Simulation summary

compound  symmetry  system  method  result
LaFeS3  Pm-3m  -  GGA-PBE  density of states within about 0.2 eV of the Fermi level 0.733 states/eV per atom; spin polarisation near the Fermi level -68.96 %; largest spin moment on one atom 2.339 μB
Ir<sub>3</sub>Ru<sub>4</sub>  R-3m, no. 166  -  GGA-PBEsol  density of states within about 0.2 eV of the Fermi level 0.914 states/eV per atom
AlGa<sub>2</sub>Mn  Fm-3m, no. 225  using the MnPt<sub>2</sub>Al cell parameters  GGA-PBE  density of states within about 0.2 eV of the Fermi level 0.719 states/eV per atom; mean Fermi velocity 4.939 10⁵ m/s; spin polarisation near the Fermi level -42.54 %; largest spin moment on one atom 3.313 μB
L10 AuCu  -  under an applied pressure of 4.5 GPa  GGA-PBE  density of states within about 0.2 eV of the Fermi level 0.307 states/eV per atom; mean Fermi velocity 10.97 10⁵ m/s; Drude plasma energy (mean over directions) 8.314 eV; Drude plasma energy (in the basal plane) 8.334 eV; Drude plasma energy (along c) 8.274 eV; resistivity times mean free path, ρλ (mean over directions) 8.230 10⁻¹⁶ Ω m²